{"formula": "zinc blende indium(III) phosphide", "case": "indium–phosphorus divacancy (V_In–V_P), charge +1, spin 1/2, about Cs symmetry, nucleus: P with 3 In at 2.55 to 2.56 Å, with the most spin", "xc": "DFT-HSE06", "remark": "the isotropic part lacks core polarization", "eigenvalue of A(³¹P) closest to zero [MHz]": 53.3, "median-magnitude eigenvalue of A(³¹P) [MHz]": 54.9, "³¹P HFC A_zz (principal value of largest magnitude) [MHz]": 756}
{"formula": "zinc blende gallium(III) phosphide", "case": "Ga interstitial (Gaᵢ), charge 0, spin 1/2, about Cs symmetry, nucleus: P with 5 Ga at 2.37 to 2.62 Å, 2.43 Å from the atom with the most spin, mean of 2 alike", "xc": "DFT-HSE06", "remark": "this charge is never the stable one; the state is in doubt; the isotropic part lacks core polarization", "eigenvalue of A(³¹P) closest to zero [MHz]": 172, "median-magnitude eigenvalue of A(³¹P) [MHz]": 174, "³¹P HFC A_zz (principal value of largest magnitude) [MHz]": 197}
{"formula": "beta-trisilicon tetranitride", "case": "P–P complex (P_Si–P_Si), charge +1, spin 1/2, about C1 symmetry, nucleus: P with 4 N at 1.58 to 1.67 Å, part of the defect, 3.11 Å from the atom with the most spin", "xc": "DFT-HSE06", "remark": "this charge is never the stable one; the isotropic part lacks core polarization", "eigenvalue of A(³¹P) closest to zero [MHz]": 97.8, "median-magnitude eigenvalue of A(³¹P) [MHz]": 99.9, "³¹P HFC A_zz (principal value of largest magnitude) [MHz]": 147}
{"formula": "α-quartz silicon dioxide", "case": "C–P complex (C_O–P_Si), charge +1, spin 1, about C1 symmetry, nucleus: P with 3 O at 1.53 Å and 1 C at 1.71 Å, part of the defect, 1.71 Å from the atom with the most spin", "xc": "DFT-HSE06", "remark": "the isotropic part lacks core polarization", "eigenvalue of A(³¹P) closest to zero [MHz]": -62.3, "median-magnitude eigenvalue of A(³¹P) [MHz]": -65.1, "³¹P HFC A_zz (principal value of largest magnitude) [MHz]": -79.1}